Computed values

[r2SCAN+rVV10] adsorbate-free In2O3(111) in the bixbyite structure, F atom (bonded to 2 In of the surface) of reacted XeF2 (split into FXe (on O) and F (on In)), coverage 0.56 per nm² (remark: other products may be lower): shortest F–In bond length to the surface = 2.21 angstrom, longest adsorbate–surface F–In bond = 2.33 angstrom, height above the topmost non-hydrogen atom of the adsorbate-free surface = 0.3 angstrom